| crystal | symmetry | functional | remark | result |
|---|---|---|---|---|
| Cs₃NiO₂(O₂)₂ | C2, #5 | r2SCAN+U | - | maximum magnetic moment on an individual atom 0.79 μB; magnetisation μ0M 0.00 T; lowest energy among non-FM spin configurations, referenced to FM -2 meV per magnetic atom |
| Cs₂Cu₄ClF₁₁ | Pnn2, #34 | DFT-r2SCAN | - | maximum magnetic moment on an individual atom 0.96 μB; magnetisation μ0M 0.00 T; lowest energy among non-FM spin configurations, referenced to FM -55 meV per magnetic atom |
| Na₃Mn₂O₅ | P1, #1 | r2SCAN+U | the magnetic order is undecided | maximum magnetic moment on an individual atom 3.40 μB; magnetisation μ0M 0.78 T; lowest energy among non-FM spin configurations, referenced to FM 0.1 meV per magnetic atom |
| Li₂EuRh₂ | I4/mmm, #139 | DFT-r2SCAN | - | maximum magnetic moment on an individual atom 6.63 μB; magnetisation μ0M 0.75 T; absolute spin polarisation at the Fermi level 73 %; lowest energy among non-FM spin configurations, referenced to FM 12 meV per magnetic atom |
| RaMnAs₂ | Pmm2, #25 | DFT-r2SCAN | - | maximum magnetic moment on an individual atom 3.99 μB; magnetisation μ0M 0.00 T; absolute spin polarisation at the Fermi level 0.0 %; lowest energy among non-FM spin configurations, referenced to FM -423 meV per magnetic atom |
| LiCuVF7 | C2 | r2SCAN+U | - | maximum magnetic moment on an individual atom 0.78 μB; magnetisation μ0M 0.00 T; lowest energy among non-FM spin configurations, referenced to FM -13 meV per magnetic atom |
| Cs₃GdI₂Cl₄ | C2/c, #15 | DFT-PBE | - | maximum magnetic moment on an individual atom 6.88 μB; magnetisation μ0M 0.16 T; lowest energy among non-FM spin configurations, referenced to FM 0.0 meV per magnetic atom |
| Cs₃CuF₅ | C2/c, #15 | DFT-r2SCAN | the magnetic order is undecided | maximum magnetic moment on an individual atom 0.74 μB; magnetisation μ0M 0.05 T; lowest energy among non-FM spin configurations, referenced to FM 0.0 meV per magnetic atom |
| La₅CuCd₄ | P4/mmm, #123 | DFT-r2SCAN | - | maximum magnetic moment on an individual atom 0.17 μB; magnetisation μ0M 0.02 T; absolute spin polarisation at the Fermi level 4 %; lowest energy among non-FM spin configurations, referenced to FM 0.0 meV per magnetic atom |
| BaMnFe₃O₇ | P2₁, #4 | r2SCAN+U | - | maximum magnetic moment on an individual atom 3.92 μB; magnetisation μ0M 0.00 T; lowest energy among non-FM spin configurations, referenced to FM -240 meV per magnetic atom |
| CsGdTe₄ | P4/nbm, #125 | DFT-r2SCAN | - | maximum magnetic moment on an individual atom 7.07 μB; magnetisation μ0M 0.00 T; lowest energy among non-FM spin configurations, referenced to FM -3 meV per magnetic atom |
| CeRe2SiC | Cmcm | DFT-r2SCAN | - | maximum magnetic moment on an individual atom 0.66 μB; magnetisation μ0M 0.00 T; absolute spin polarisation at the Fermi level 0.0 %; lowest energy among non-FM spin configurations, referenced to FM -7 meV per magnetic atom |
| Co3Sc2F15 | P2/m | r2SCAN+U | - | maximum magnetic moment on an individual atom 3.14 μB; magnetisation μ0M 0.00 T; lowest energy among non-FM spin configurations, referenced to FM -106 meV per magnetic atom |
| Eu3CuBe2Ge3 | P-6m2 | DFT-r2SCAN | - | maximum magnetic moment on an individual atom 6.76 μB; magnetisation μ0M 1.29 T; absolute spin polarisation at the Fermi level 87 %; lowest energy among non-FM spin configurations, referenced to FM 0.0 meV per magnetic atom |
| KCoCl4 | I41/a | r2SCAN+U | - | maximum magnetic moment on an individual atom 2.88 μB; magnetisation μ0M 0.00 T; lowest energy among non-FM spin configurations, referenced to FM -2 meV per magnetic atom |
| GdNi₄Cd | F4̄3m, #216 | DFT-r2SCAN | - | maximum magnetic moment on an individual atom 7.09 μB; magnetisation μ0M 0.85 T; absolute spin polarisation at the Fermi level 48 % |